When an unsupported ultrathin film of rutile-phase TiO2 (P42/mnm) consisting of 10 cation planes parallel to (001) (2×2 slab, +3 O (as peroxide) per surface per 84 Å² cell) is calculated with one-shot HSE06 on r2SCAN+rVV10 orbitals and geometries (remark: not checked against measurements; these methods wrongly put other TiO2 phases below rutile), the E − E(bulk P42/mnm rutile + free O2) at 0 K is 418.7 meV per cation.